Crystal & Theory & Remark & Result \\
\hline
tin diffusing along a symmetric Σ3 (112)[1-10] tilt boundary in FCC rhodium & PBEsol & the same calculation in r2SCAN missed its lab check & energy penalty for substitutional occupancy by Sn relative to its most stable state there 0.00 eV; ΔE(Sn_Rh–V_Rh) vs. the lowest-energy Sn configuration there 1.17 eV; relative energy of the Sn interstitial or interstitialcy, referenced to the most stable Sn state there 2.85 eV \\
grain boundary diffusion of Sn in bcc Mo along the Σ3(112)[1-10] symmetric tilt boundary & PBEsol & the same calculation in r2SCAN missed its lab check & energy penalty for substitutional occupancy by Sn relative to its most stable state there 0.00 eV; ΔE(Sn_Mo–V_Mo) vs. the lowest-energy Sn configuration there 2.11 eV \\